Simulation summary

[r2SCAN+D3(BJ)] GaCl (C2/m), +3.6% shear strain between [100] and [010] (remark: without LO-TO splitting): highest-frequency Γ mode without LO–TO splitting = 321 cm⁻¹
[WC] Mg3STe2 (P-3m1), +2% biaxial strain in the (10-10) plane, other dimensions held: calculated band gap = 0.32 eV
[HSE06] ordered LuP0.75Sb0.25 (Cmmm): calculated band gap = 0.00 eV
[SCAN] CrAl2Ga2 (Fmmm): atomic volume = 17.6 Å³/atom
[PBEsol] NbW2Mo3 (Amm2): lowest zone-centre optic mode frequency (negative when imaginary) = 125.0 cm⁻¹, e-ph coupling constant = 0.273, conduction-electron mean free path at 300 K = 17.81 nm
[r2SCAN] ZrCu2Ni2Ga (Imm2), (001)-plane biaxial strain: -0.5%: electronic DOS in a window of about ±0.2 eV centered on the Fermi energy = 0.691 states/eV per atom, strain energy = 0.408 meV per atom, mean biaxial stress (tension positive) = -0.979 GPa
[r2SCAN] Nb3MoV8 (P-4m2): electronic DOS in a window of about ±0.4 eV centered on the Fermi energy = 1.144 states/eV per atom, maximum zone-centre phonon frequency ω_max of the modelled cell = 370.8 cm⁻¹, ΔH_mix relative to NbV2 (Fd-3m) and MoV2 (Fd-3m) = -17.60 meV per atom
[PBEsol] NaScAg2Cl6 (R3), (0001)-plane biaxial strain: +0.75%: atomic volume = 23.3 Å³/atom
[vdW-DF3-opt2] ScTiAu4Al2 (P4/mmm): atomic volume = 17.0 Å³/atom
[SCAN] Sc6Al2CO (Fm-3m): electronic DOS in a window of about ±0.2 eV centered on the Fermi energy = 0.480 states/eV per atom
[PET-OMat-S (machine-learned potential)] Ag2HgSnTeSe3 (Cm): atomic volume = 30.5 Å³/atom
[PBEsol] Cd3Be3S2Se4 (P3m1): mh* (harmonic average over directions) = 0.454 m_e, Voigt–Reuss–Hill shear modulus = 24.51 GPa, Hill Young's modulus EH = 65.04 GPa, c11 = 85.79 GPa, c12 = 42.73 GPa
[HSE06] Rb2MnF5Br (I4mm): calculated band gap = 2.75 eV
[PBEsol] LaGdY2Bi2 (C2/m): atomic volume = 29.0 Å³/atom
[r2SCAN] Ag3SnF7 (Cm), at 2 GPa: atomic volume = 13.6 Å³/atom
[r2SCAN+D3(BJ)-ATM] Zn3Zr2TiN6 (P31m): static dielectric constant ε0 = 52.6